{"compound": "InP", "space_group": "F-43m", "system": "recoiling In atom, primary knock-on atom with 4 bonds to P, initial kinetic energy 14.3 eV, directed along [0.34 0.92 -1], 49° from head-on with a bonded neighbor, aimed 1.0 Å wide of the In atom 4.0 Å ahead, one 144-atom simulation at 0 K", "method": "DFT (r2SCAN)", "remark": "not checked against measurements", "excess energy of the relaxed damaged cell over the undamaged cell [eV]": 5.48}